| compound | system | theory | remark | ΔEB(In 1s, initial state) with respect to the pristine-film In average [eV] | initial-state contribution to the In 1s binding energy shift, referenced to the same atom with no defect present [eV] |
|---|---|---|---|---|---|
| a-In-Zn-O (cation ratio In:Zn = 5:1) | In atom (bonded to 5 O; 2.38 Å from the defect) at an O vacancy (charge +2; the missing O was bonded to 4 In; nearest metals In at 2.4 Å, In at 2.4 Å, In at 2.6 Å, In at 2.7 Å and In at 3.6 Å) | r²SCAN | not checked against measurements; a learned potential made the glass; without the cell's charged background, about 0.2 eV higher per unit of positive charge; with the core hole its sign may differ | -0.07 | 0.04 |
| a-In-Zn-O (cation ratio In:Zn = 2:1) | In atom (bonded to 5 O; to 6 O without the defect; 2.83 Å from the defect) at interstitial H (charge +1; as a hydroxyl; nearest metals Zn at 2.4 Å, In at 2.6 Å, In at 2.8 Å, In at 2.9 Å and In at 3.0 Å) | r²SCAN | not checked against measurements; a learned potential made the glass; the structure isn't a minimum in HSE06; without the cell's charged background, about 0.2 eV higher per unit of positive charge; with the core hole its sign may differ | 0.21 | 0.10 |
| a-In–Ga–Zn–O with cation ratio In:Ga:Zn = 3:2:1 | In atom (with a share of the trapped electrons; neighbours O at 2.12, 2.21, 2.22 and 2.34 Å; H at 2.11 Å; nearest metal Ga at 2.53 Å; 1.82 Å from the defect) at an O vacancy holding one H (charge -1; as H on metal; the missing O was bonded to 2 In and 1 Ga; nearest metals Ga at 1.7 Å, In at 1.8 Å, In at 2.2 Å, Ga at 3.1 Å and Ga at 3.4 Å) | r²SCAN | not checked against measurements; a learned potential made the glass; it may ionize in a larger cell; metals trap two of the electrons, and in HSE06 such forms are almost never as stable as charge +1; without the cell's charged background, about 0.2 eV higher per unit of positive charge; with the core hole its sign may differ | 0.04 | 0.32 |
| amorphous In₂O₃ | In atom (bonded to 6 O; 3.79 Å from the defect) at an O vacancy holding one H (charge +1; as H on metal; the missing O was bonded to 4 In; nearest metals In at 2.1 Å, In at 2.1 Å, In at 2.4 Å, In at 2.5 Å and In at 3.5 Å) | r²SCAN | not checked against measurements; a learned potential made the glass; without the cell's charged background, about 0.2 eV higher per unit of positive charge; with the core hole its sign may differ | 0.09 | 0.02 |
| a-In-Ga-O (cation ratio In:Ga = 2:1) | In atom (bonded to 5 O; 2.59 Å from the defect) at an O vacancy holding one H (charge -1; as H on metal; the missing O was bonded to 2 In and 1 Ga; nearest metals In at 1.6 Å, Ga at 1.8 Å, In at 2.2 Å, In at 3.5 Å and In at 3.5 Å) | r²SCAN | not checked against measurements; a learned potential made the glass; it may ionize in a larger cell; metals trap two of the electrons, and in HSE06 such forms are almost never as stable as charge +1; without the cell's charged background, about 0.2 eV higher per unit of positive charge; with the core hole its sign may differ | 0.15 | 0.13 |
| a-In–Ga–Zn–O with cation ratio In:Ga:Zn = 2:3:1 | In atom (bonded to 6 O; 3.80 Å from the defect) at an O vacancy holding one H (charge +1; as H on metal; the missing O was bonded to 2 In and 2 Ga; nearest metals Ga at 1.9 Å, In at 2.3 Å, Ga at 2.5 Å, In at 2.8 Å and Ga at 3.6 Å) | r²SCAN | not checked against measurements; a learned potential made the glass; without the cell's charged background, about 0.2 eV higher per unit of positive charge; with the core hole its sign may differ | -0.05 | 0.02 |
| a-In-Ga-O (cation ratio In:Ga = 1:2) | In atom (bonded to 6 O; 2.66 Å from the defect) at interstitial H (charge -1; as a hydroxyl; nearest metals Ga at 2.5 Å, In at 2.7 Å, Ga at 3.1 Å, In at 3.2 Å and Ga at 3.2 Å) | r²SCAN | not checked against measurements; a learned potential made the glass; the structure isn't a minimum in HSE06; metals trap two of the electrons, and in HSE06 such forms are almost never as stable as charge +1; includes a lasting rearrangement of the glass; without the cell's charged background, about 0.2 eV higher per unit of positive charge; with the core hole its sign may differ | -0.59 | -0.56 |
| a-In-Ga-O (cation ratio In:Ga = 3:1) | In atom (bonded to 4 O; 3.35 Å from the defect) at interstitial H (charge -1; as a hydroxyl; nearest metals In at 2.4 Å, Ga at 2.6 Å, In at 2.6 Å, In at 2.7 Å and In at 2.8 Å) | r²SCAN | not checked against measurements; a learned potential made the glass; it may ionize in a larger cell; metals trap two of the electrons, and in HSE06 such forms are almost never as stable as charge +1; without the cell's charged background, about 0.2 eV higher per unit of positive charge; with the core hole its sign may differ | 0.24 | 0.03 |